Simulation summary

r²SCAN+rVV10 gives monoclinic ZrO<sub>2</sub>, space group P21/c, with Ba on 6.25% and Nb on 12.5% of cation sites (stress-free, one quasi-random Zr26Nb4Ba2O64 cell) a Bader charge of Nb (average) of 2.85 e, a Bader charge of Zr (average) of 2.68 e, a Bader charge of Ba (average) of 1.54 e and a Bader charge of O (average) of -1.31 e.